DFT results

compound  symmetry  system  method  remark  formation energy [eV]
Ti5NbRu6  Immm  neutral Ti vacancy (site 2 of 3), 24-atom cell, from the pure elements  r²SCAN  -  3.44
YPdAs  P31m  neutral missing yttrium atom, relative to the pure elements, supercell of 27 atoms  GGA-PBEsol  -  3.88
LaSc$_{2}$O$_{4}$  Fd$\bar{3}$m  neutral antisite scandium on the lanthanum sublattice, relative to the pure elements, supercell of 56 atoms  SevenNet-0 (machine-learned potential)  -  -0.26
Mg$_{3}$Rh$_{2}$NiIn$_{3}$  P$\bar{6}$2m  neutral antisite nickel on the rhodium sublattice, relative to the pure elements, supercell of 27 atoms  HSE  doubtful: it includes the strain energy of another functional's geometry  1.17
ZrIrGa$_{2}$  Cmcm  neutral boron in an interstitial position, relative to the pure elements, supercell of 32 atoms  r²SCAN  doubtful  1.54
Ti$_{4}$Pd$_{4}$Zn  I4/mmm  neutral missing titanium atom, relative to the pure elements, supercell of 27 atoms  vdW-DF2  doubtful: it includes the strain energy of another functional's geometry  0.85
MgMnSe$_{2}$O$_{8}$  I$\bar{4}$m2  neutral missing oxygen atom (site 2 of 2), relative to the pure elements, supercell of 36 atoms  HSE  doubtful: it includes the strain energy of another functional's geometry  0.66
NbAu$_{2}$  I4/mmm  neutral antisite niobium on the gold sublattice, 27-atom cell, Nb-rich growth conditions  GGA-PBEsol  -  -0.12
Zr$_{2}$Ti$_{2}$VC$_{5}$  R$\bar{3}$m  neutral antisite vanadium on the titanium sublattice, relative to the pure elements, supercell of 40 atoms  r²SCAN  -  1.11
Ti$_{3}$Ru$_{2}$  P4/mmm  neutral missing titanium atom (site 4 of 4), 40-atom cell, Ru-rich growth conditions  BEEF-vdW  doubtful: it includes the strain energy of another functional's geometry  1.97
TaCo6Al  P-6m2  neutral Ta-on-Co antisite (site 2 of 2), 24-atom cell, from the pure elements  PET-OMat-S (machine-learned potential)  -  0.37
Y$_{2}$Ni$_{4}$GeAs$_{3}$  P$\bar{4}$m2  neutral missing nickel atom (site 1 of 3), relative to the pure elements, supercell of 30 atoms  r²SCAN  -  0.55
BaRuSbO6  P312  neutral H interstitial, 27-atom cell, from the pure elements  r²SCAN  -  -0.51
SrAu$_{4}$Sb  F$\bar{4}$3m  neutral missing antimony atom, relative to the pure elements, supercell of 24 atoms  HSE  doubtful: it includes the strain energy of another functional's geometry  0.20
SrAlSi$_{2}$  P$\bar{3}$m1  neutral missing strontium atom, relative to the pure elements, supercell of 32 atoms  HSE  doubtful: it includes the strain energy of another functional's geometry  3.22
Pt$_{4}$Cu$_{3}$Al$_{3}$  P3m1  neutral missing platinum atom (next to 5 Al, 3 Cu and 3 Pt), relative to the pure elements, supercell of 30 atoms  rev-vdW-DF2  doubtful: it includes the strain energy of another functional's geometry  2.06
Cd$_{7}$STe$_{6}$  R3m  neutral missing tellurium atom (site 6 of 6), relative to the pure elements, supercell of 42 atoms  SevenNet-l3i5+D3(BJ) (machine-learned potential)  -  2.25
ordered Si$_{1.5}$Ge$_{0.5}$C  C222  neutral antisite germanium on the silicon sublattice (next to 3 C and 1 Ge), relative to the pure elements, supercell of 24 atoms  optB88-vdW  doubtful: it includes the strain energy of another functional's geometry  0.88
In$_{3}$Ga$_{3}$Al$_{2}$N$_{8}$  Pm  neutral antisite indium on the gallium sublattice (site 3 of 3), relative to the pure elements, supercell of 32 atoms  r²SCAN  -  1.16
YbBi$_{2}$O$_{4}$Br  P4/mmm  neutral missing oxygen atom, relative to the pure elements, supercell of 32 atoms  GGA-PBEsol  doubtful: the result may have an error that comes from the set-up or the analysis  -0.10
CaYAgCu  F$\bar{4}$3m  neutral antisite calcium on the yttrium sublattice, relative to the pure elements, supercell of 32 atoms  r2SCAN+SOC  -  0.13
Ga$_{7}$Te$_{10}$  R32  neutral missing tellurium atom (site 1 of 5), 34-atom cell, Ga-rich growth conditions  PET-OMat-S (machine-learned potential)  -  1.95
Sc12TiIn3  P4/mmm  neutral Ti-on-Sc antisite (site 3 of 5), 32-atom cell, from the pure elements  r²SCAN  -  0.61
TiMo$_{3}$S$_{6}$Te$_{2}$  P1  neutral missing molybdenum atom (site 3 of 3), relative to the pure elements, supercell of 24 atoms  LDA  doubtful: it includes the strain energy of another functional's geometry  6.30